DFT results

At the ωB97M-V//r2SCAN+rVV10 level, the ligand transfer F* + AlCl(CH3)2 → CH3* + AlFCl(CH3), which hands CH3 to a top In atom (originally bonded to 3 O and 3 F; already with 1 CH3 in place of as many F) on fluorinated bixbyite In2O3(111), with 3.4 F per nm² (1.78 nm² cell) (remark: not checked against measurements; the ligand ends on another atom) shows a reaction energy from the separated reactants to the separated products of -0.34 eV.
According to r2SCAN+rVV10, the reaction La-O + CH3OH → La-OCH3 + H-O of one molecule with one La-O bond in La$_{2}$Si$_{2}$O$_{7}$ glass (at one representative 2.51 Å La–O bond, attacked La coordinated by 7 O, leaving O by 1 Si and 2 La at 97° and 136° to that bond) (remark: this method missed its lab check on reaction energies; a learned potential made the glass; other bonds change too; the search is unsure in glasses with a metal; the molecule falls apart with no barrier) has a reaction energy relative to the gas-phase molecule and the pristine glass (negative = exothermic) of 1.11 eV.
At the r2SCAN+rVV10 level, the reaction Sr-O + H2 → Sr-H + H-O of one molecule with one Sr-O bond in amorphous SrTiO3 (at one 2.59 Å bond picked as typical, with the attacked Sr bonded to 7 O, and the leaving O to 1 Ti and 3 Sr at angles of 89°, 97° and 110° to the bond) (remark: barely checked against measurements; a learned potential made the glass; other bonds change too; probably about 0.2 eV too low, to judge by coupled cluster on molecules; the search is unsure in glasses with a metal; reducing the cations instead may be far more favourable; the attacked bond doesn't fully break) shows a transition-state energy relative to the gas-phase molecule and pristine glass of 1.34 eV and an E$_{TS}$ − E(lowest state of the molecule beside the bond) of 0.86 eV.
At the LAK on r2SCAN geometries level, a Zn atom (bonded to 4 O; 2.78 Å from the defect) at an O vacancy holding two H (charge +2; as one H on metal and a hydroxyl; the missing O was bonded to 3 In and 1 Zn; nearest metals In at 2.1 Å, In at 2.1 Å, Zn at 2.5 Å, In at 2.6 Å and Zn at 3.2 Å) in amorphous In-Ga-Zn oxide (In:Ga:Zn = 2:1:3) (remark: such values missed their lab check; a learned potential made the glass) shows a nuclear quadrupole coupling constant C_Q of ⁶⁷Zn of -21.1 MHz.
At the B3LYP-D4/C-PCM level, the reaction of H$_{3}$O⁺(aq) with the Al$_{2}$O$_{3}$ model cluster AlF$_{2}$(H$_{2}$O)-OAl(OH)$_{2}$(H$_{2}$O) that hydrolyzes the Al–O bond (3 extra explicit H2O, [etchant] = 1 M, hydrolysis pathway) (remark: this method missed its lab check; the metal has fewer neighbors than in many solids, so may react far more easily than its film; the metal may hold too few waters; ωB97M-V's barriers on metals are below measured ones; forms with a further bridge, which can be much lower, were left out) shows an increase in Gibbs energy at 25 °C across the pair of points setting the barrier in ωB97M-V of 31.0 kJ/mol.
At the r2SCAN+rVV10 level, the band of the antisymmetric Ta-N stretch of NH bonded to three Ta (the lower in wavenumber of 2 such; 17 modes per cell) on θ-TaN(0001), with a full layer of NH in the places of the next N (simulation cell of 0.9 nm²) (remark: such values missed their lab check in r2SCAN+rVV10; an idealized termination; less sure, as it couples to atoms that were held) shows an intensity-weighted mean harmonic frequency of 448 cm⁻¹ and a harmonic vibrational frequency upon H-to-D isotopic substitution of 395 cm⁻¹.
According to LAK on r2SCAN geometries, an In atom (bonded to 6 O; 2.88 Å from the defect) at interstitial H (charge -1; as a hydroxyl; nearest metals Zn at 2.5 Å, Zn at 2.6 Å, In at 2.7 Å, In at 2.8 Å and In at 2.9 Å) in amorphous InZnO_x (In/Zn = 2/1) (remark: such values missed their lab check, which had only other elements; a learned potential made the glass; metals trap two of the electrons, and in HSE06 such forms are almost never as stable as charge +1; includes a lasting rearrangement of the glass) has a ¹¹⁵In quadrupolar coupling constant C_Q of -188 MHz.
According to r2SCAN+rVV10//rev-vdW-DF2, adsorbed SiH$_{3}$CH$_{3}$ on the Mo–Si-terminated t-MoSi$_{2}$(110) surface (t = tetragonal) (remark: the same calculation in rev-vdW-DF2 missed its lab check on binding energies) has an adsorption free energy in the harmonic approximation at 200 °C and 10 Pa of -0.36 eV, an adsorption free energy in the harmonic approximation at 300 °C and 10 Pa of -0.12 eV and an adsorption free energy in the harmonic approximation at 400 °C and 10 Pa of 0.12 eV.